According to PBEsol, La₃Y₃Pd₈ intermetallic (R3) has a cell volume per atom of 21.2 Å^3/atom.
According to HSE06+D3, F (R3̄m) (pressurized to 8 GPa) (remark: doubtful: two programs disagree under rVV10) has a cell volume per atom of 10.8 Å^3/atom.
At the SevenNet-l3i5 (machine-learned potential) level, niobium gallium fluoride (NbGaF₃) (Pm3̄m) shows a largest normal-mode wavenumber at the simulation cell's Brillouin-zone center of 341.5 cm^-1.
At the r2SCAN level, Ca4TeSF4 (Cmmm) (+2.4% uniaxial strain along [010]) shows a strong-absorption onset (α = 10 μm⁻¹) of 3.623 eV, a reflectance R at λ = 589 nm of 13.70 %, a RI at 589 nm of 2.175, an extinction coefficient at 589 nm of 0.000, a RI at 193 nm of 1.732 and an extinction coefficient at 193 nm of 1.833.
At the PBEsol level, AgAlGeS4 (I-4) shows a formation enthalpy of -0.58 eV atom⁻¹.
At the LDA level, lithium iron oxide (LiFeO₂) (I4₁/amd) (↑↑↓↓) shows a near-Fermi-level density of states (DOS, window half-width ≈ 0.4 eV) of 0.718 states/eV per atom, a max. atomic spin moment ms of 2.325 μB and an energy referenced to the calculation started from parallel spins of 24.75 meV per Fe atom. Experimentally, LiFeO2 (tetragonal, I41/amd) has an ordered moment of 4.5 μB (for Fe, 77 K).
According to HSE06, Al3B4N6As (R3m) (+1.6% biaxial strain in the (0001) plane) has a near-Fermi-level density of states (DOS, window half-width ≈ 0.4 eV) of 0.038 states/eV per atom.
At the mBEEF level, cesium potassium lithium antimonide (CsKLiSb) (P2₁/m) (fixed CsRbLiSb cell) shows a hole conductivity effective mass (directional harmonic mean) of 8.623 m₀.
At the r2SCAN+rVV10 level, tin zinc sulfide (SnZnS₂) (P6₃mc) shows a formation enthalpy of -0.60 eV atom⁻¹.
According to r2SCAN+rVV10, Mo₄S₃SeTe₄ (P3m1) (ε_biax = +3% in the (0001) plane) has a mean in-plane stress σ∥ (positive = tensile) of 5.356 GPa.
According to MS1, rubidium tantalum telluride (Rb₃TaTe₄) (I4̄3m) (ε_biax = +2.4% in the (001) plane) has a hole conductivity effective mass (directional harmonic mean) of 0.991 m₀, an E_strain of 3.783 meV/atom and a mean in-plane stress σ∥ (positive = tensile) of 0.562 GPa.
At the r2SCAN level, B2PAs (I-42d) shows a theoretical min. direct gap of 1.585 eV.